1. overall reaction Ru(CH₂CHCHCH₂)(CO)₃(g) + 4 HCOOH(g) → Ru(s) + 11 CO(g) + 7 H₂(g): CCSD(T) with measured sublimation enthalpies reaction enthalpy at 298 K 6.96 eV
2. the reaction 2 Zn(C2H5)2(g) + MoO2I2(g) → Mo(s) + 2 Zn(C2H5)I(g) + C2H4(g) + 2 CO(g) + 3 H2(g): ωB97M-V with measured sublimation enthalpies (remark: this method missed its lab check) reaction enthalpy at 298 K 0.17 eV
3. process that consumes RhH(PF₃)₄(g) and 2 H₂O₂(g) and evolves 4 POF₃(g) and 5/2 H₂(g) per atom of solid rhodium deposited: CCSD(T) with measured sublimation enthalpies reaction enthalpy at 298 K -7.74 eV
4. reaction Ir(acac)(CO)2(g) → Ir(s) + 3/2 C2H2(g) + 4 CO(g) + 2 H2(g), acac: acetylacetonate: ωB97M-V with measured sublimation enthalpies (remark: this method missed its lab check) reaction enthalpy at 298 K 5.99 eV